First-principles data

When a neutral In-on-Ti antisite in TiPd6In (P4/mmm) (32-atom cell) is calculated with r2SCAN, the mean outward relaxation of the nearest neighbours around the defect is 0.051 Å and the maximum change in position of a host atom is 0.054 Å.